First-principles data

At the PBEsol level, Cu2ScLaO4 (P-3m1, #164) shows an elastic constant C33 of 273.1 GPa, an elastic constant C44 of 11.36 GPa, a polycrystalline Poisson's ratio ν (Hill average) of 0.399, a polycrystalline longitudinal sound velocity of 5.506 km/s, an isotropic aggregate V_S of 2.261 km/s and a Debye temperature (elastic) of 307.1 K.
According to PBEsol, Pb2Ag2SeTeF2 (P4mm) has an elastic constant C33 of 68.61 GPa, an elastic constant C44 of 27.05 GPa, a polycrystalline Poisson's ratio ν (Hill average) of 0.336, a polycrystalline longitudinal sound velocity of 3.252 km/s, an isotropic aggregate V_S of 1.616 km/s and a Debye temperature (elastic) of 196.8 K.
At the HSE06 level, Hf2NiGa3 (R-3m) shows an elastic constant C33 of 284.5 GPa, an elastic constant C44 of 74.72 GPa, a polycrystalline Poisson's ratio ν (Hill average) of 0.257, a polycrystalline longitudinal sound velocity of 4.795 km/s, an isotropic aggregate V_S of 2.741 km/s and a Debye temperature (elastic) of 360.6 K.
According to LDA, RhNaTe2 (R-3m, #166) has an elastic constant C33 of 48.17 GPa, an elastic constant C44 of 17.51 GPa, a polycrystalline Poisson's ratio ν (Hill average) of 0.292, a polycrystalline longitudinal sound velocity of 3.463 km/s, an isotropic aggregate V_S of 1.878 km/s and a Debye temperature (elastic) of 216.1 K.
At the r²SCAN level, CoMnLaP2 (I-4m2, #119) shows an elastic constant C33 of 138.5 GPa, an elastic constant C44 of 75.58 GPa, a polycrystalline Poisson's ratio ν (Hill average) of 0.246, a polycrystalline longitudinal sound velocity of 5.979 km/s, an isotropic aggregate V_S of 3.469 km/s and a Debye temperature (elastic) of 454.9 K.
According to PBEsol, ScZrV2As2 (I4mm) has an elastic constant C33 of 288.9 GPa, an elastic constant C44 of 83.81 GPa, a polycrystalline Poisson's ratio ν (Hill average) of 0.266, a polycrystalline longitudinal sound velocity of 6.309 km/s, an isotropic aggregate V_S of 3.565 km/s and a Debye temperature (elastic) of 467.5 K.
At the optPBE-vdW level, Sr2HFCl2 (P-4m2, #115) shows an elastic constant C33 of 65.53 GPa, an elastic constant C44 of 26.52 GPa, a polycrystalline Poisson's ratio ν (Hill average) of 0.271, a polycrystalline longitudinal sound velocity of 4.658 km/s, an isotropic aggregate V_S of 2.612 km/s and a Debye temperature (elastic) of 318.0 K.
According to PBEsol, Mo2W7 (P-3m1) has an elastic constant C33 of 523.5 GPa, an elastic constant C44 of 158.7 GPa, a polycrystalline Poisson's ratio ν (Hill average) of 0.288, a polycrystalline longitudinal sound velocity of 5.461 km/s, an isotropic aggregate V_S of 2.981 km/s and a Debye temperature (elastic) of 396.1 K.
At the PBEsol level, Pb2Ag2LaSr (P-3m1, #164) shows an elastic constant C33 of 50.71 GPa, an elastic constant C44 of 21.57 GPa, a polycrystalline Poisson's ratio ν (Hill average) of 0.253, a polycrystalline longitudinal sound velocity of 3.052 km/s, an isotropic aggregate V_S of 1.755 km/s and a Debye temperature (elastic) of 192.2 K.
At the PBEsol level, RbBC (P63/mmc, #194) shows an elastic constant C33 of 244.7 GPa, an elastic constant C44 of 48.83 GPa, a polycrystalline Poisson's ratio ν (Hill average) of 0.187, a polycrystalline longitudinal sound velocity of 7.228 km/s, an isotropic aggregate V_S of 4.485 km/s and a Debye temperature (elastic) of 634.8 K.
At the PBEsol level, RuPtW (P4/nmm, #129) shows an elastic constant C33 of 511.8 GPa, an elastic constant C44 of 125.1 GPa, a polycrystalline Poisson's ratio ν (Hill average) of 0.300, a polycrystalline longitudinal sound velocity of 5.265 km/s, an isotropic aggregate V_S of 2.814 km/s and a Debye temperature (elastic) of 382.3 K.
According to PBEsol, Pd2IrNb3 (P4/mmm, #123) has an elastic constant C33 of 377.7 GPa, an elastic constant C44 of 129.3 GPa, a polycrystalline Poisson's ratio ν (Hill average) of 0.324, a polycrystalline longitudinal sound velocity of 5.420 km/s, an isotropic aggregate V_S of 2.764 km/s and a Debye temperature (elastic) of 368.2 K.
According to PBEsol, NbMoRu (P4/nmm) has an elastic constant C33 of 360.8 GPa, an elastic constant C44 of 70.23 GPa, a free-carrier plasma energy averaged over all directions of 4.608 eV, a free-carrier plasma energy in the ab plane of 4.753 eV, a ħω_p,c of 4.304 eV and a ρ × λ (directional average) of 10.71 10⁻¹⁶ Ω m².
At the PBEsol level, NiKF2Cl2 (P4/mmm, #123) shows an elastic constant C33 of 83.72 GPa, an elastic constant C44 of 23.12 GPa, a polycrystalline Poisson's ratio ν (Hill average) of 0.268, a polycrystalline longitudinal sound velocity of 5.477 km/s, an isotropic aggregate V_S of 3.084 km/s and a Debye temperature (elastic) of 388.9 K.
According to LDA, Ca2SCl2 (P-3m1, #164) has an elastic constant C33 of 30.88 GPa, an elastic constant C44 of 13.78 GPa and a polycrystalline Poisson's ratio ν (Hill average) of 0.266.
According to PBEsol, CaMn3O6 (R3) has an elastic constant C33 of 174.4 GPa, an elastic constant C44 of 63.90 GPa, a maximum local spin moment of 3.583 μ_B, a polycrystalline Poisson's ratio ν (Hill average) of 0.299, a polycrystalline longitudinal sound velocity of 6.962 km/s and an isotropic aggregate V_S of 3.725 km/s.
According to PBEsol, BaSrPd2Ga2 (P-3m1) has an elastic constant C33 of 55.70 GPa, an elastic constant C44 of 12.93 GPa, a free-carrier plasma energy averaged over all directions of 4.449 eV, a free-carrier plasma energy in the ab plane of 5.027 eV, a ρ × λ (directional average) of 15.92 10⁻¹⁶ Ω m² and a bulk resistivity × MFP, basal plane of 13.21 10⁻¹⁶ Ω m².
At the rVV10 level, AlGeTe3 (P-31m, #162) shows an elastic constant C33 of 32.36 GPa, an elastic constant C44 of 6.28 GPa and a polycrystalline Poisson's ratio ν (Hill average) of 0.287.
At the PBEsol level, CSi2 (I-4m2, #119) shows an elastic constant C33 of 289.0 GPa, an elastic constant C44 of 89.07 GPa, a polycrystalline Poisson's ratio ν (Hill average) of 0.300, an empirically estimated Vickers hardness of 10.86 GPa, a polycrystalline longitudinal sound velocity of 9.271 km/s and an isotropic aggregate V_S of 4.952 km/s.
At the PBEsol level, Cu2In4Ni (I4/mmm, #139) shows an elastic constant C33 of 122.0 GPa, an elastic constant C44 of 47.51 GPa, a polycrystalline Poisson's ratio ν (Hill average) of 0.324, a polycrystalline longitudinal sound velocity of 4.059 km/s, an isotropic aggregate V_S of 2.070 km/s and a Debye temperature (elastic) of 265.3 K.
At the PBEsol level, ZnHgSSe (P63mc, #186) shows an elastic constant C33 of 108.8 GPa, an elastic constant C44 of 18.68 GPa, a polycrystalline Poisson's ratio ν (Hill average) of 0.347, a polycrystalline longitudinal sound velocity of 3.705 km/s, an isotropic aggregate V_S of 1.793 km/s and a Debye temperature (elastic) of 208.7 K.
At the HSE06+D3(BJ) level, Hf2S3Te (P3m1, #156) shows an elastic constant C33 of 56.08 GPa, an elastic constant C44 of 16.09 GPa and a polycrystalline Poisson's ratio ν (Hill average) of 0.210.
At the PBEsol level, NiCrO3 (R-3, #148) shows an elastic constant C33 of 296.4 GPa, an elastic constant C44 of 82.24 GPa, a maximum local spin moment of 1.488 μ_B, a polycrystalline Poisson's ratio ν (Hill average) of 0.329, a polycrystalline longitudinal sound velocity of 7.528 km/s and an isotropic aggregate V_S of 3.804 km/s.
According to PBEsol, SnLuSbO6 (P312, #149) has an elastic constant C33 of 175.6 GPa, an elastic constant C44 of 90.49 GPa, a polycrystalline Poisson's ratio ν (Hill average) of 0.286, a polycrystalline longitudinal sound velocity of 5.911 km/s, an isotropic aggregate V_S of 3.233 km/s and a Debye temperature (elastic) of 459.9 K.
According to PBEsol, W3Ti2CN4 (P3m1, #156) has an elastic constant C33 of 807.9 GPa, an elastic constant C44 of 194.2 GPa, a polycrystalline Poisson's ratio ν (Hill average) of 0.231, a polycrystalline longitudinal sound velocity of 7.386 km/s, an isotropic aggregate V_S of 4.370 km/s and a Debye temperature (elastic) of 671.9 K.
According to PBEsol, MgCuAs (P63mc, #186) has an elastic constant C33 of 84.17 GPa, an elastic constant C44 of 7.28 GPa and a polycrystalline Poisson's ratio ν (Hill average) of 0.331.
At the HSEsol level, Ag3Pd2Mg (P6/mmm, #191) shows an elastic constant C33 of 209.2 GPa, an elastic constant C44 of 38.40 GPa, a polycrystalline Poisson's ratio ν (Hill average) of 0.340, a polycrystalline longitudinal sound velocity of 4.278 km/s, an isotropic aggregate V_S of 2.108 km/s and a Debye temperature (elastic) of 267.8 K.
According to PBEsol, GaAu2CdBa (I-4m2, #119) has an elastic constant C33 of 85.07 GPa, an elastic constant C44 of 22.11 GPa, a free-carrier plasma energy averaged over all directions of 4.874 eV, a free-carrier plasma energy in the ab plane of 5.343 eV, a ħω_p,c of 3.764 eV and a ρ × λ (directional average) of 14.49 10⁻¹⁶ Ω m².
According to GAM, TlLi2PO4 (I-42m, #121) has an elastic constant C33 of 80.34 GPa, an elastic constant C44 of 10.17 GPa and a polycrystalline Poisson's ratio ν (Hill average) of 0.381.
At the PBEsol level, AuSr2P (R3m, #160) shows an elastic constant C33 of 52.57 GPa, an elastic constant C44 of 17.87 GPa, a polycrystalline Poisson's ratio ν (Hill average) of 0.290, a polycrystalline longitudinal sound velocity of 3.214 km/s, an isotropic aggregate V_S of 1.747 km/s and a Debye temperature (elastic) of 185.9 K.
At the PBEsol level, TiTaSi2C4 (P3m1, #156) shows an elastic constant C33 of 362.3 GPa, an elastic constant C44 of 41.66 GPa, a polycrystalline Poisson's ratio ν (Hill average) of 0.328, a polycrystalline longitudinal sound velocity of 7.238 km/s, an isotropic aggregate V_S of 3.663 km/s and a Debye temperature (elastic) of 535.3 K.
At the HSE06 level, Al2ZnAgLa (I-4m2, #119) shows an elastic constant C33 of 117.8 GPa, an elastic constant C44 of 48.89 GPa, a polycrystalline Poisson's ratio ν (Hill average) of 0.249, a polycrystalline longitudinal sound velocity of 4.835 km/s, an isotropic aggregate V_S of 2.795 km/s and a Debye temperature (elastic) of 334.6 K.